the gas-phase dissociative electron attachment e⁻ + Se(SiMe3)F → SeF⁻ + SiMe3 by ωB97M-V//ωB97X-D3(BJ) (remark: not checked against measurements) -> 0 K thermochemical threshold energy 1.19 eV
dissociative (e,2e) reaction of gas-phase SiH₂ClI leading to neutral SiHClI and the H⁺ ion by B2GP-PLYP-D3(BJ)//ωB97X-D3(BJ) (remark: not checked against measurements) -> 0 K thermochemical threshold energy 17.26 eV
dissociative (e,2e) reaction of gas-phase WOBr leading to neutral WBr and the O⁺ ion by ωB97M-V//ωB97X-D3(BJ) (remark: not checked against measurements) -> 0 K thermochemical threshold energy 21.22 eV
Cl⁻ production by DEA to gas-phase WCl₅(OH) with WCl₄(OH) as the neutral fragment by r2SCAN-D4//ωB97X-D3(BJ) (remark: not checked against measurements) -> 0 K thermochemical threshold energy -1.13 eV
gas-phase dissociative electron attachment e⁻ + W(tBu)Cl5 → WCl5⁻ + tBu by PBE0-D3(BJ)//ωB97X-D3(BJ) (remark: not checked against measurements) -> 0 K thermochemical threshold energy -2.80 eV
In⁻ formation from gaseous In(OH₂) by electron attachment with loss of neutral H₂O by PBE0-D3(BJ)//ωB97X-D3(BJ) (remark: not checked against measurements; an atom's spin-orbit lowering may be too small) -> 0 K thermochemical threshold energy -0.24 eV
the gas-phase dissociative electron attachment e⁻ + SeBr4 → SeBr3⁻ + Br by ωB97M-V//ωB97X-D3(BJ) (remark: not checked against measurements) -> 0 K thermochemical threshold energy -2.85 eV
dissociative electron attachment to gas-phase HC₃N yielding CHCC⁻ + N, parent molecule: cyanoacetylene by r2SCAN-D4//ωB97X-D3(BJ) (remark: not checked against measurements; a ground state's spin is unsure) -> 0 K thermochemical threshold energy 6.06 eV
gas-phase dissociative ionization e⁻ + Zn(Me-amd)2 → Zn(Me-amd)⁺ + Me-amd + 2 e⁻, Me-amd: N,N'-dimethylacetamidinato by r2SCAN-D4//ωB97X-D3(BJ) (remark: not checked against measurements) -> 0 K thermochemical threshold energy 10.15 eV
gas-phase dissociative electron attachment e⁻ + CF3C≡CH → CF3 + C2H⁻, parent molecule: 3,3,3-trifluoropropyne by CCSD(T)//ωB97X-D3(BJ) (remark: not checked against measurements) -> 0 K thermochemical threshold energy 2.37 eV
ion-pair process e⁻ + GeH₃(SiH₃) → [GeH₃]⁻ + [SiH₃]⁺ + e⁻ (gas phase) by PBE0-D3(BJ)//ωB97X-D3(BJ) (remark: not checked against measurements) -> 0 K thermochemical threshold energy 9.69 eV
gas-phase dissociative ionization e⁻ + n-C3F7I → CF3CF2CFI + F⁺ + 2 e⁻, parent molecule: heptafluoro-1-iodopropane by B2GP-PLYP-D3(BJ)//ωB97X-D3(BJ) (remark: this method's mean absolute error is over its lab check's limit) -> 0 K thermochemical threshold energy 22.07 eV